First-principles data

1. diamond cubic Si (space group Fd-3m), Al on Si's site next to Pt on Si's site, in its lowest form at each charge: DFT (r2SCAN) (remark: the spin is unsure) lowest principal value of the force dipole tensor at defect charge q = -1, Fermi level at the top of the valence band (positive when it dilates the crystal) -5.4 eV, second-largest principal value of the elastic dipole tensor P_ij at q = -1 with the Fermi level at the valence band edge (positive sign for expansion) -3.0 eV, largest principal value of the elastic dipole tensor in charge state -1 with the Fermi level at the VBM (positive for lattice expansion) 12.4 eV
2. monoclinic HfO2 (space group P2_1/c, no. 14), yttrium–carbon complex (Y(Hf)–C(O)), lowest-energy configuration for each charge state: hybrid DFT (HSE06) (remark: not checked against measurements) lowest principal value of the force dipole tensor at defect charge q = +3, Fermi level at the top of the valence band (positive when it dilates the crystal) 4.2 eV, second-largest principal value of the elastic dipole tensor P_ij at q = +3 with the Fermi level at the valence band edge (positive sign for expansion) 15.5 eV, largest principal value of the elastic dipole tensor in charge state +3 with the Fermi level at the VBM (positive for lattice expansion) 21.4 eV
3. theta-Al2O3 (space group C2/m, no. 12), silicon–magnesium complex (Si(Al)–Mg(Al)), lowest-energy configuration for each charge state: DD-r²SCAN (remark: the supercell may bias an open shell's anisotropy; not checked against measurements) lowest principal value of the force dipole tensor at defect charge q = +1, Fermi level at the top of the valence band (positive when it dilates the crystal) 1.0 eV, second-largest principal value of the elastic dipole tensor P_ij at q = +1 with the Fermi level at the valence band edge (positive sign for expansion) 6.5 eV, largest principal value of the elastic dipole tensor in charge state +1 with the Fermi level at the VBM (positive for lattice expansion) 9.3 eV